Computed values

Calculations on the reaction O-H* + MoO2Cl2 → O-MoO2Cl* + HCl at a full inhibitor layer of acetic acid (bound by AcOH + OH* → C2H3O2* + H2O; 3.4 per nm²), less one molecule per cell, on amorphous SiO2 surface bearing 4.1 OH groups per nm² (1.45 nm² cell, gas at 10 Pa) with transition-state theory on r2SCAN+rVV10 (remark: not checked against measurements; an unconfirmed saddle; one patch of a glass that a learned potential made; the slab has a lower form; with estimated vibrations) yield an activation energy for reaction out of the adsorbed state from the Arrhenius equation at 400 °C of 0.74 eV, a log10 of the pre-exponential factor for the reaction from the adsorbed state in s⁻¹ at 400 °C of 13.2, a lg(k/s⁻¹) for the reaction starting from the adsorbed state, 400 °C of 7.7, a lg(k_rev/s⁻¹), T = 400 °C of 11.0 and a decadic logarithm of the reaction probability per incident molecule at 400 °C of -3.7.